Simulation summary

When orthorhombic Nb3S8V [Imm2] is calculated with r²SCAN+D3(BJ), the maximum spin magnetic moment on a single atom is 1.256 μ_B.

We ran PBEsol on the (11-20) surface of GaB2P2Sb [P3m1] (9.0 Å film) and found that its electron affinity is 4.62 eV.

We ran PBEsol on orthorhombic C5Ta3W2 [Immm] and found that its atomic volume is 10.6 A^3/atom.

We ran HSE06 on a (100)-oriented orthorhombic CaLa2Pd surface [Pnma] (film thickness 11.1 Å) (remark: doubtful: it includes the strain energy of another functional's geometry) and found that its γ_surf is 0.84 J/m2.